compound & symmetry & method & density [g/cm³] & mean distance to the nearest neighbour [Å] & lattice constant a [Å] & lattice constant c [Å] & mean distance from Ta to its 14 nearest neighbours [Å] & mean distance from Ti to its 14 nearest neighbours [Å] \\
\hline
Ta₅TiFe₂ & P4̄m2 & r2SCAN meta-GGA & 13.96 & 2.575 & 5.044 & 4.975 & 2.917 & 2.921 \\